formula, space group, case, functional, result
Au2ZnAl2, P-3m1, spin-orbit: if heavy, "Eliashberg theory (on r2SCAN's linear response, with PBEsol's spin-orbit correction)", "superconducting critical temperature Tc (isotropic Migdal–Eliashberg, r2SCAN, with any spin–orbit coupling correction) 1.3 K; anisotropic Eliashberg Tc (r2SCAN, with any spin-orbit correction) 1.5 K; λep (r2SCAN, with any SOC correction) 0.59; ω_log (r2SCAN, with any SOC correction) 9.0 meV; Sommerfeld constant from r2SCAN with any spin-orbit coupling correction included 5.20 mJ/(mol K²); clean-limit London penetration depth (r2SCAN, with any spin-orbit correction) 40 nm"
Zn₃BeS₄, "I4̄2m, tetragonal", -, r2SCANh, V/N 18.1 Å³ per atom